Calculated properties

When orthorhombic ZnGeN2 [Pna21] (+3% biaxial strain in the (001) plane) is calculated with PBEsol (remark: doubtful), the elastic strain energy is 22.82 meV per atom.